DFT results

Formula	Symmetry	Case	Theory	Remark	Result
gaseous ReH3	-	name: rhenium trihydride	B2GP-PLYP-D3(BJ)//ωB97X-D3(BJ)	a ground state's spin is unsure	electronic energy of the triplet relative to the quintet 0.10 eV
initially bare diamond(100), with symmetric dimers (2×1), after adsorbing 7.9 O per nm²	-	removal of one surface atom as CO2(g), 1.01 nm² cell	r2SCAN+rVV10	not checked against measurements; a rebuilt layer, which a real surface needn't reach; an upper bound; its electronic state is in doubt; r2SCAN+rVV10's magnetism here may be an artefact	removal energy (at the easiest site found, with any ligands taken from the surface) 2.96 eV
Cu (copper)	Fm-3m, no. 225	decohesion at a (111) layer of platinum atoms substituting for copper, 4.52 Pt per nm² or 1 per 4 primitive cells of the plane, neutral cell, cut between atomic planes 2.06 Å apart	r2SCAN+rVV10 on r2SCAN geometries	the same calculation in r2SCAN missed its lab check	change in the relaxed work of separation per Pt atom (its segregation energy from the crystal to the new surface, negative if it embrittles) -0.08 eV; relative change in the relaxed work of separation (from the pure crystal's) -1.5 %
amorphous InGaZnO4 of low density (4.75 g/cm³)	-	O atom (bonded to 3 In and 1 Ga at 1.87 to 2.42 Å), defect-free, quenched sample 1	LAK on r2SCAN geometries	such values missed their lab check; a learned potential made the glass	quadrupole coupling C_Q of ¹⁷O 4.49 MHz
amorphous Al$_2$O$_3$ surface at a coverage of 7.2 OH per nm²	-	C atom (bonded to 3 H and N; one of 6 alike) of intact adsorbed SiH(NMe2)3, coverage 0.90 per nm²	r2SCAN+rVV10	one small patch, and a learned potential made the glass; the surface is metastable, as it has a lower form	shortest bond length C-H 1.09 Å; longest bond length C-H 1.10 Å; bond length C-N 1.48 Å; height above the adsorbate-free surface's top heavy atom 0.4 Å
rs-GaN with 8.33 cation% Y	-	stress-free, one quasi-random Ga44Y4N48 cell	LDA	the same calculation in r2SCAN+rVV10 missed its lab check	energy relative to the wurtzite phase 721.6 meV per formula unit
an isolated pair of neutral F and Si atoms	-	lowest electronic state found	scalar-relativistic r2SCAN	-	highest occupied orbital energy (0.8 Å apart) -3.19 eV; highest occupied orbital energy (0.9 Å apart) -3.02 eV; highest occupied orbital energy (1 Å apart) -3.04 eV; highest occupied orbital energy (1.1 Å apart) -3.15 eV; highest occupied orbital energy (1.2 Å apart) -3.32 eV; highest occupied orbital energy (1.3 Å apart) -3.53 eV
the gas-phase reaction PH → P + H	-	-	CCSD(T)//PBE0-D3(BJ)	-	bond dissociation enthalpy at 298 K 292.0 kJ/mol
Pt$_2$Al$_3$	P-3m1, no. 164	missing Al atom (v$_{\mathrm{Al}}$), the 1a Al site	RPBE + dilute-defect thermodynamics	not checked against measurements	effective formation energy at low temperature (stoichiometric crystal) 1.48 eV
the aqueous cleavage of the Si-H bond of Si(OSiH3)3-H (a cluster model of silicon's native oxide) by HF with HCl	-	3 further explicit waters, etchant at 1 mol/L, its parts already together, an alternative to the lowest path found, direct path with no adduct	LC-ωPBE-D3(BJ)/SMD//B3LYP-D4	this method missed its lab check	Gibbs energy barrier at 25 °C (largest rise from the reactants or any minimum reached first) 108.1 kJ/mol
wz-GaN with Sc on 41.7% of all cation sites, ordered into alternate cation layers along c	-	stress-free, Ga28Sc20N48 cell, uniform polarization reversal through the layered hexagonal structure	LDA	not checked against measurements	switching barrier 133.3 meV per formula unit; energy of the reversed state relative to the start, with the dopants left in place 0.2 meV per formula unit
clean Si(001)-2×1, strained by +1.5% in its plane	-	reaction S (adatom) + Si (top layer) → S (top layer) + Si (adatom) (an adatom's exchange into the top layer), 2.44 nm² cell	HSE06-D3(BJ)//r2SCAN+rVV10	not checked against measurements; a bare dimer is flat rather than buckled in some state; on this stretched face a flat dimer may be lower	reaction energy 1.31 eV; reaction energy (to the product, at the best site found) 1.04 eV
an isolated pair of neutral Zn and Zr atoms	-	lowest electronic state found, the interaction energy over the bare nuclei's repulsion	scalar-relativistic r2SCAN	not checked against measurements; r2SCAN's free Zr atom has a configuration that isn't the lowest in CCSD(T)	screening function (1.6 Å apart) 0.00102; screening function (1.8 Å apart) 0.000502; screening function (2 Å apart) 0.000209; screening function (2.2 Å apart) 4.25e-05; screening function (2.4 Å apart) -4.74e-05; screening function (2.6 Å apart) -8.99e-05
Os (osmium)	P6$_3$/mmc, no. 194	free-standing wire, 0.48 nm across and running along [10-10],, 6 atoms per repeat	RPBE on rescaled r2SCAN geometries	-	density of states at the Fermi level 1.67 states/(eV atom)
aqueous [TeF6]²⁻	-	octahedral, singlet	B3LYP-D4/C-PCM with 12 explicit outer waters	-	mean bond length from Te to F 2.124 Å; number of hydrogen bonds donated to the outer waters 0.00; number of hydrogen bonds accepted from the outer waters 7
gaseous allyl	-	name: allyl radical	binary-encounter-Bethe (BEB) theory on Hartree-Fock orbitals with an ωB97M-V threshold	-	peak total electron-impact ionization cross section 7.40 Å²